rev-vdW-DF2 run on SiBrCl(ads) → SiCl(ads) + Br(ads) on C54-TiSi₂(131) (Si/Ti termination, a < b < c) (remark: further bonds break past the saddle) finished: silicon-bromine distance in the activated complex (bond being broken) = 2.66 Å, magnitude of the imaginary frequency at the transition state in the rigid-slab approximation = 17 cm-1, net Bader charge of the adsorbate at the transition state = -0.81 e, ZPE correction to the forward barrier = 0.00 eV
ωB97M-V//r2SCAN+rVV10 run on InF₃(011̄2), reaction In* + 3 F* + 2 HI(g) → In vacancy + InFI2(g) + 2 HF(g) at a top In atom (originally bonded to 6 F), 1.17 nm² supercell (remark: r2SCAN+rVV10 missed its lab check on which materials etch) finished: overall ΔE per removed atom = 2.87 eV
rev-vdW-DF2 run on H₂ on Al-terminated θ-CuAl₂(001) (remark: this method missed its lab check) finished: energy of adsorption (negative = exothermic) = -0.05 eV
DFT (r2SCAN) run on interstitial F in amorphous In-Ga oxide (In:Ga = 2:1), charge -1, as a fluoride ion, with F bonded to Ga at 2.11 Å, In at 2.16 Å, In at 2.22 Å (remark: a learned potential made the glass) finished: harmonic frequency of the defect's highest localized mode with the host clamped = 447 cm-1, Bader charge on that F atom = -0.81 e
RPBE + transition-state theory with a kT/h prefactor run on germanium dangling bond back-bonded to three germanium atoms near the interface of GeO₂ with Ge(001), 0.9 Å into the Ge from interface 1, total charge 0, reaction: Ge-H + H′2 → Ge-H′ + HH′ (remark: one path at one site in one model; not checked against measurements) finished: log10 of the forward rate constant (s⁻¹) from the ZPE-corrected barrier at 125 °C = -20.5, log10 of the forward rate constant (s⁻¹) from the ZPE-corrected barrier at 400 °C = -6.6, log10 of the ZPE-corrected reverse rate constant in s⁻¹ at 125 °C = -22.7, log10 of the ZPE-corrected reverse rate constant in s⁻¹ at 400 °C = -7.9
RPBE//rev-vdW-DF2 run on reaction MoCp(CO)2(NO)* → MoCp(CO)2* + NO* on Mo(110) precovered with 11.4 H per nm², supercell area of 1.75 nm² (remark: an adsorbed state may be short-lived; only an estimate, as no saddle converged) finished: forward activation barrier from the adsorbed reactant = 0.69 eV
CCSD(T)//ωB97X-D3(BJ) run on gas-phase dissociative electron attachment e⁻ + CHF2CF2CH2F → CH2FCF2⁻ (as loosely held pieces) + CHF2, parent molecule: 1,1,2,2,3-pentafluoropropane (remark: not checked against measurements) finished: thermodynamic energy threshold E_thr at 0 K = 1.75 eV
DFT (r2SCAN) run on a-In-Ga-O (cation ratio In:Ga = 1:1), O atom (bonded to 2 In and 2 Ga; 2.98 Å from the defect) at an O vacancy holding one H (charge +1; as H on metal; the missing O was bonded to 3 In and 1 Ga; nearest metals Ga at 1.8 Å, In at 2.3 Å, In at 2.4 Å, Ga at 3.2 Å and In at 3.3 Å) (remark: not checked against measurements; a learned potential made the glass; without the cell's charged background, about 0.2 eV higher per unit of positive charge; with the core hole its sign may differ) finished: initial-state O 1s core-level binding energy shift relative to the O average in the defect-free film = 0.18 eV, O 1s binding energy shift without final-state effects, relative to the same atom in the absence of the defect = 0.04 eV
DD-PBE0 on HSE06 geometries run on monoclinic ZnGaInO₄ (space group P2/m), Si–F defect pair (Si_Ga–Fᵢ), row-ordered Ga/Zn, q = +1, S = 1/2, approximately C1 symmetry (remark: a lower, rearranged state exists) finished: total net spin on fluorine atoms = 0.03 electrons, total net spin on gallium atoms = -0.01 electrons, total net spin on indium atoms = 0.00 electrons, total net spin on oxygen atoms = 0.97 electrons, total net spin on silicon atoms = 0.00 electrons, total net spin on zinc atoms = 0.01 electrons
ωB97M-V/SMD//B3LYP-D4 run on aqueous oxidation of the Si-Sb bond of SiH2(OH)-SbH2 (a cluster model of antimony-doped silicon) by H2O2, stepwise oxidative pathway, 1 M etchant, 3 added explicit waters (remark: this method missed its lab check; the change with temperature is unreliable) finished: Gibbs free energy of activation ΔG‡ at 80 °C for the greatest climb from the reactants or any previously reached minimum = 96.0 kJ mol⁻¹, log₁₀(k_TST/s⁻¹) per bond (80 °C, [etchant] = 1 M) = -1.3
r2SCAN on r2SCAN+rVV10 geometries run on amorphous Si₄O₅N₂ network, one Ne atom, at one supercell's bottleneck, ringed by 7 Si, 3 N and 4 O atoms and centred 2.2 Å from the nearest atom of the empty host, with a closest Ne–O contact of 2.40 Å (remark: not checked against measurements; a learned potential made the glass) finished: overall permeation barrier along the optimal minimum-energy path (MEP) through the glass, referenced to the isolated gas species = 0.41 eV, migration barrier from the lowest-energy site to the highest saddle point on the most favorable path through the glass = 0.46 eV
HSE06-D3//r2SCAN+rVV10 run on SiMe2(NMe2)2 adsorbed on α-cristobalite SiO2(101) with 2.4 OSiMe3 and 2.4 OH per nm², molecular adsorbate, areal density 0.61 nm⁻² (remark: not checked against measurements; one of several forms of this termination) finished: adsorption energy, defined as E(adsorbate/surface) − E(surface) − E(free adsorbate) = -0.63 eV